Calculated properties

monoclinic BaCaMg intermetallic (C2/m, monoclinic), zirconium dopant on a calcium site, on 1 of 12 sublattice sites | r²SCAN | substitutional energy: 1.66 eV
orthorhombic niobium molybdenum tin sulfide NbMoSn<sub>2</sub>S<sub>8</sub> (Pmm2, orthorhombic), antimony dopant on a tin site (site 2 of 2), on 1 of 4 sublattice sites | r2SCAN+rVV10 | substitutional energy: 0.39 eV
orthorhombic palladium boride Pd<sub>2</sub>B (Pnnm, orthorhombic), gallium dopant on a boron site, on 1 of 8 sublattice sites | PET-MAD-S 1.6 (machine-learned potential) | substitutional energy: 0.42 eV
Si11C3 (Cm), Sn substituting for Si (site 7 of 11), 1 in 33 | MACE-MPA-0 (machine-learned potential) | substitutional energy: 0.92 eV
monoclinic ordered In<sub>0.75</sub>Ga<sub>0.25</sub>Sb (C2, monoclinic), tin dopant on an antimony site (site 1 of 2), on 1 of 12 sublattice sites | GGA-PBEsol | substitutional energy: 0.06 eV
ZrS<sub>2</sub>I<sub>2</sub>, bromine dopant on an iodine site in a sheet, on 1 of 12 sublattice sites | HSE | substitutional energy: -0.52 eV
cubic PtIn<sub>2</sub> intermetallic (Fm-3m, cubic), ruthenium dopant on a platinum site, on 1 of 8 sublattice sites | optB88-vdW (remark: doubtful: it includes the strain energy of another functional's geometry) | substitutional energy: 1.67 eV
hexagonal hafnium germanide Hf<sub>2</sub>Ge (P-62m, hexagonal), titanium dopant on a hafnium site (11-fold site), on 1 of 18 sublattice sites | r2SCAN+SOC (remark: doubtful: it includes the strain energy of another functional's geometry) | substitutional energy: 0.40 eV
rhombohedral bismuth ferrite, nickel dopant on an iron site, on 1 of 6 sublattice sites | r²SCAN | substitutional energy: 2.00 eV
titanium diselenide, sulfur dopant on a selenium site in a sheet, on 1 of 24 sublattice sites | BEEF-vdW (remark: doubtful: it includes the strain energy of another functional's geometry) | substitutional energy: -0.39 eV
InAl2BP4 (Pm), Si substituting for P (site 4 of 4), 1 in 16 | SevenNet-0 (machine-learned potential) | substitutional energy: 0.80 eV
D022 niobium trialuminide, tungsten dopant on an aluminum site (site 2 of 2), on 1 of 27 sublattice sites | HSE (remark: doubtful: it includes the strain energy of another functional's geometry) | substitutional energy: 3.00 eV
hexagonal Mg<sub>3</sub>RuPd<sub>2</sub>Sn<sub>3</sub> intermetallic (P-62m, hexagonal), gallium dopant on a tin site, on 1 of 9 sublattice sites | r²SCAN | substitutional energy: -0.11 eV
monoclinic Ag<sub>5</sub>CuAl<sub>4</sub> intermetallic (Pm, monoclinic), gold dopant on a silver site (site 4 of 5), on 1 of 20 sublattice sites | r²SCAN | substitutional energy: -0.51 eV
rhombohedral Pt<sub>4</sub>Cu<sub>3</sub> intermetallic (R3, rhombohedral), palladium dopant on a platinum site (site 1 of 2), on 1 of 16 sublattice sites | r2SCAN+SOC (remark: doubtful: it includes the strain energy of another functional's geometry) | substitutional energy: 0.04 eV
BeHgGeSe4 (I-4), In substituting for Ge, 1 in 5 | r²SCAN | substitutional energy: 0.24 eV
Sc4Al3N7 (Cm), C substituting for N (site 4 of 7), 1 in 21 | GGA-PBEsol | substitutional energy: 4.20 eV
monoclinic zirconium tantalum molybdenum carbide Zr<sub>2</sub>Ta<sub>2</sub>MoC<sub>5</sub> (C2/m, monoclinic), nitrogen dopant on a carbon site (next to 6 Ta), on 1 of 15 sublattice sites | HSE | substitutional energy: -0.90 eV
orthorhombic cesium magnesium cadmium arsenide CsMg<sub>2</sub>Cd<sub>2</sub>As<sub>3</sub> (Pmmm, orthorhombic), aluminum dopant on a cadmium site, on 1 of 8 sublattice sites | PET-OMat-S (machine-learned potential) | substitutional energy: -0.16 eV
ordered GaSe<sub>0.5</sub>S<sub>0.5</sub>, iodine dopant on a selenium site in a sheet, on 1 of 8 sublattice sites | GGA-PBEsol | substitutional energy: 1.58 eV
rhombohedral Sb<sub>4</sub>Te<sub>3</sub> (R-3m, rhombohedral), iron dopant on an antimony site (site 2 of 4), on 1 of 32 sublattice sites | TM (remark: doubtful: it includes the strain energy of another functional's geometry) | substitutional energy: 0.69 eV
hexagonal manganese cobalt germanide MnCoGe (P6<sub>3</sub>/mmc, hexagonal), ruthenium dopant on a cobalt site, on 1 of 12 sublattice sites | r²SCAN (remark: doubtful) | substitutional energy: -0.01 eV
orthorhombic Sc<sub>5</sub>Si<sub>2</sub>Te (Fmmm, orthorhombic), iodine dopant on a tellurium site, on 1 of 4 sublattice sites | DFT-LDA (remark: doubtful: it includes the strain energy of another functional's geometry) | substitutional energy: 0.90 eV
tetragonal Au<sub>2</sub>Ag<sub>3</sub> intermetallic (I4/mmm, tetragonal), indium dopant on a silver site (next to 8 Ag and 4 Au), on 1 of 15 sublattice sites | HSE (remark: doubtful) | substitutional energy: -0.42 eV
monoclinic Zr<sub>5</sub>AlPb<sub>2</sub> intermetallic (C2/c, monoclinic), gallium dopant on an aluminum site, on 1 of 4 sublattice sites | PET-OMat-S (machine-learned potential) | substitutional energy: -0.30 eV
tetragonal VPd<sub>2</sub>Ag intermetallic (P4/mmm, tetragonal), copper dopant on a palladium site, on 1 of 16 sublattice sites | PET-OMat-S (machine-learned potential) | substitutional energy: 0.60 eV
orthorhombic CuInSSe (I2<sub>1</sub>2<sub>1</sub>2<sub>1</sub>, orthorhombic), zinc dopant on a copper site, on 1 of 8 sublattice sites | r2SCAN+SOC (remark: doubtful: it includes the strain energy of another functional's geometry) | substitutional energy: 0.17 eV
rhombohedral calcium niobium oxide CaNbO<sub>3</sub> (R3c, rhombohedral), silver dopant on a calcium site, on 1 of 6 sublattice sites | r²SCAN | substitutional energy: 4.04 eV
Ga7P6As (R3m), Si substituting for Ga (site 6 of 7), 1 in 21 | PET-OMat-S (machine-learned potential) | substitutional energy: 0.94 eV
rhombohedral Mg<sub>4</sub>Au<sub>2</sub>Zn intermetallic (R-3m, rhombohedral), indium dopant on a zinc site, on 1 of 7 sublattice sites | r2SCAN+SOC (remark: doubtful: it includes the strain energy of another functional's geometry) | substitutional energy: 0.16 eV
orthorhombic La<sub>4</sub>NiGa<sub>3</sub> intermetallic (Pmm2, orthorhombic), yttrium dopant on a lanthanum site (9-fold site), on 1 of 16 sublattice sites | AM05 (remark: doubtful: it includes the strain energy of another functional's geometry) | substitutional energy: -0.22 eV
trigonal CoIn<sub>8</sub> intermetallic (P31m, trigonal), lead dopant on an indium site (next to 9 In), on 1 of 24 sublattice sites | r²SCAN | substitutional energy: 0.12 eV